SrMg2Sn4 in P-1, neutral Sr vacancy, 28-atom cell, from the pure elements; r²SCAN+SOC (remark: doubtful: it includes the strain energy of another functional's geometry); E_f 2.29 eV
NiSbTe in No. 198, (001) surface plane, d_slab = 12.5 Å; N12 (remark: doubtful: it includes the strain energy of another functional's geometry); specific surface energy 0.51 J/m²